Calculated properties

According to LDA, cubic HfRhIrSn (space group F-43m, no. 216) has an E_form of -0.7 eV atom⁻¹.
According to optPBE-vdW, tetragonal Cd₃ZnSe₄ (space group I-42m, no. 121) has a lowest ω_opt(Γ) (< 0 if imaginary) of 39.67 1/cm.